DFT results

Mg8Rh2Au in C2/m, (001) surface, 12.4 Å film by DFT-PBEsol -> surface energy σ 1.20 J/m^2